Calculated properties

1. tetragonal In8Sb in #139: r2SCAN atomic volume 26.9 Å3/atom
2. tetragonal LiNb8O10 in #141: r2SCAN interband ε2 at 3 eV 12, interband ε2 at 5 eV 8.2
3. triclinic SrCo3As2 in #2: r2SCAN enthalpy of formation -0.41 eV atom⁻¹
4. rhombohedral BaIrPd2Ga4 in #166: r2SCAN 450 nm reflectance 33 %, 550 nm reflectance 51 %, 633 nm reflectance 55 %, 650 nm reflectance 55 %
5. NaBaCuO2 in P2/c: r2SCAN electron effective mass me* at 16° to [101] 0.32 m_0, electron effective mass along [010] 0.87 m_0, electron effective mass me* at 9° to [10−1] 1.1 m_0
6. tetragonal Li6MnS4 in #137: HSE06 theoretical smallest direct band-gap energy Eg,dir 3.87 eV
7. monoclinic Cs4Ti3S14 in #15: r²SCAN + spin-orbit coupling hole-band spin splitting 0.00 meV, k-linear spin-splitting coefficient of the valence band 0.00 eV Å, SOC-induced conduction-band spin splitting 0.00 meV, spin-splitting coefficient α for conduction electrons 0.00 eV Å
8. rhombohedral CsRb2SbCl6 in #146: r²SCAN shifted to the HSE06 gap + spin-orbit coupling absorption threshold for vertical transitions at α = 1 μm⁻¹ 4.23 eV, theoretical blueshift of the absorption onset from the bandgap 0.01 eV, absorption threshold for vertical transitions at α = 10 μm⁻¹ 4.23 eV, direct absorption coefficient at 589 nm 0.00 per μm, theoretical maximum power conversion efficiency of a 0.5 μm thick solar cell from direct absorption 0.0 %